Calculated properties

trigonal Ni₂Al₃ (P3̄m1, no. 164), D5_13, shear on the (0001) plane in the [1̄21̄0] direction, remaining stresses relaxed to zero
functional: r2SCAN
remark: the indices depend on the axes' setting, which may be turned 180° about c from the usual one
strain normal to the plane (at 19.2% shear strain): -0.6 %
strain normal to the plane (at 20.1% shear strain): -0.8 %
strain normal to the plane (at 21% shear strain): -1.2 %

CO on the fully Ge–H terminated Ge(111) surface, molecular adsorbate, areal density 0.80 nm⁻²
functional: r2SCAN+rVV10
remark: not checked against measurements
adsorption energy (negative if bound): -0.07 eV

amorphous In-Ga-O with In:Ga = 2:1, O atom (bonded to 3 In and 1 Ga; to 2 In and 1 Ga without the defect; 2.67 Å from the defect) at interstitial H (charge -1; as a hydroxyl; nearest metals Ga at 2.5 Å, In at 2.5 Å, In at 2.9 Å, In at 2.9 Å and Ga at 2.9 Å)
functional: LAK on r2SCAN geometries
remark: such values missed their lab check; a learned potential made the glass; metals trap two of the electrons, and in HSE06 such forms are almost never as stable as charge +1; includes a lasting rearrangement of the glass
quadrupole coupling C_Q of ¹⁷O: -1.50 MHz

Ru(DMPD)2/H₂O thermal ALD process for Ru on Ru(101̄5), doses: 10 Pa for 2 s then 100 Pa for 10 s, with 5 s purges, dmpd: 2,4-dimethylpentadienyl
functional: a mean-field microkinetic model on rev-vdW-DF2 (worse than guessing on published processes)
remark: this model missed its lab check; every site acts as a step edge in the model; the precursor already loosens a ligand as it lands; the model has no sink for the precursor's carbon, so any that stays limits growth; no growth of Ru; that may be false, as this functional puts deposition too far uphill
net Ru growth per cycle (100 °C): 0.00 atoms/nm²

amorphous In-Zn-O with In:Zn = 1:1, In atom (bonded to 5 O at 2.06 to 2.24 Å), quenched structure 7, no defects
functional: HSE06 on r2SCAN geometries
remark: such values missed their lab check, which had only other elements; a learned potential made the glass
quadrupole coupling C_Q of ¹¹⁵In: 247 MHz

RuO₄ on the fully Si–H terminated Si(110) surface, molecular adsorbate, areal density 0.80 nm⁻²
functional: RPBE-D3//r2SCAN+rVV10
remark: not checked against measurements; at best metastable, as a reacted form is lower in r2SCAN+rVV10; a bond of the surface opens
adsorption energy (negative if bound): -2.20 eV

Mn at the grain boundary of a Σ7 (321)[1̄11] symmetric tilt bicrystal of fcc Cu, on Cu sites, solute coverage 4.18 atoms/nm²
functional: PBEsol + Landauer transport
remark: the same calculation in r2SCAN missed its lab check on pure metals' clean boundaries; the solute changed the boundary's structure; the functionals differ widely on the added resistance; what a magnetic solute adds depends strongly on the functional; may not be converged
specific resistance of one spin channel alone (spin up): 0.368 fΩ m²
specific resistance of one spin channel alone (spin down): 0.678 fΩ m²

a-In–Ga–Zn–O with cation ratio In:Ga:Zn = 2:1:2, O atom (neighbours Ga at 1.85 Å (which has 4 O), Ga at 1.85 Å (4 O), In at 2.31 Å (5 O); 2.44 Å from the defect) at an O vacancy (charge 0; the missing O was bonded to 2 In and 2 Ga; nearest metals In at 1.9 Å, Ga at 2.1 Å, Ga at 2.2 Å, In at 2.4 Å and Zn at 2.9 Å), broadening of 1 eV, energy axis shifted so the ZnO peak matches experiment
functional: LAK with a full core hole on r2SCAN geometries
remark: not checked against measurements; a learned potential made the glass; it may ionize in a larger cell
peak cross-section of the O K-edge absorption (1st of 3 peaks): 0.81 Mb
peak cross-section of the O K-edge absorption (2nd of 3 peaks): 0.46 Mb
peak cross-section of the O K-edge absorption (3rd of 3 peaks): 0.43 Mb